Computed values

ScPb<sub>2</sub>TaO<sub>6</sub> [P4/mmm] (started as P4/mmm) was studied in DFT (PBEsol) (remark: doubtful), where its electron effective mass m* equals 0.44 m₀. ScBi<sub>2</sub>GaO<sub>6</sub> [R-3] (-3% biaxial strain in the (0001) plane, other dimensions held) was studied in DFT (LDA), where its electron effective mass m* equals 0.41 m₀. Within GLLB-SC, germanium carbide [R-3m] (at 3 GPa) is found to have an electron effective mass m* of 0.34 m₀. Within GFN1-xTB (tight binding), 19H-SiC [P3m1] (+0.75% biaxial strain in the (11-20) plane) (remark: doubtful) is found to have an electron effective mass m* of 0.63 m₀. In experiments on unstrained SiC (α, wurtzite, P63mc), the electron mass is 0.6 m_e. Within DFT (PBEsol), Ag<sub>2</sub>SnBr<sub>4</sub>Cl<sub>2</sub> [I4/mmm] is found to have an electron effective mass m* of 0.26 m₀. CdSnSi<sub>2</sub>O<sub>6</sub> [C2/c] (-2.4% biaxial strain in the (001) plane) was studied in DFT (r2SCAN), where its electron effective mass m* equals 1.96 m₀. Within DFT (PBE), an ultrathin sheet of BiSb<sub>3</sub>S<sub>6</sub> (+0.5% uniaxial strain in its plane, at right angles to a shortest lattice vector) is found to have an electron effective mass m* of 0.55 m₀. Within DFT (PBE), HgTe [P3221] is found to have an electron effective mass m* of 0.50 m₀. In the lab, HgTe (F-43m) shows an electron mass of 0.029 m_e. GeHfO4 [P-421m] was studied in DFT (PBE), where its electron effective mass m* equals 0.40 m₀. Within DFT (LDA), MgZnNBr [R3m] is found to have an electron effective mass m* of 0.15 m₀. SnSi5C6 [P3m1] (-4.5% biaxial strain in the (0001) plane, other dimensions held) was studied in GFN1-xTB (tight binding), where its electron effective mass m* equals 0.99 m₀. Within DFT (PBE), W4Se3Te5 [P3m1] (+1.6% biaxial strain in the (0001) plane) is found to have an electron effective mass m* of 0.52 m₀.